Crystal  Functional  Remark  Energy difference between substitutional La and the most stable state of La there [eV]  Substitutional lanthanum–rhodium vacancy pair energy relative to the most stable lanthanum state there [eV]  Relative energy of the La interstitial or interstitialcy, referenced to the most stable La state there [eV]
La grain-boundary diffusion in fcc Rh along the Σ5 (210)[001] symmetric tilt boundary  PBEsol  the same calculation in r2SCAN missed its lab check  1.19  0.00  2.27